Within PET-OMAD-S (machine-learned potential), a neutral platinum antisite on the indium site (Pt_In) in Pt6CuIn (P4/mmm, no. 123) (32-atom supercell, referenced to the pure elements) is found to have a formation enthalpy of 1.39 eV.